{"compound": "Eu₈In₃", "space_group": "P1̄, no. 2", "method": "r2SCAN", "shear modulus [GPa]": 13.9, "Young's modulus of elasticity [GPa]": 34.8, "lateral contraction ratio ν": 0.25, "crystallographic density D_x [g/cc]": 6.71, "bulk modulus [GPa]": 23.4, "universal elastic anisotropy (A_U)": 0.54}
{"compound": "HfTi₂Ni₄As₄", "space_group": "Pm, no. 6", "method": "r2SCAN", "density of states at the Fermi level [per eV per atom]": 0.23}
{"compound": "Lu3Ni5O12", "space_group": "Ia-3d", "method": "r²SCAN+U", "mean Lu Bader volume [Å3]": 11.4, "mean Ni Bader volume [Å3]": 8.7, "mean O Bader volume [Å3]": 11.9}
{"compound": "H₂S·2HF", "space_group": "P1, no. 1", "method": "r²SCAN+rVV10", "formation energy relative to the convex hull [meV per atom]": 31, "atomisation energy per atom [eV per atom]": 3.03, "crystallographic density D_x [g/cc]": 1.39}